MoSSe, two-dimensional structure, in-plane uniaxial ε = +2%, ⊥ shortest lattice translation, other dimensions kept constant; PBE (remark: doubtful); EA 4.41 eV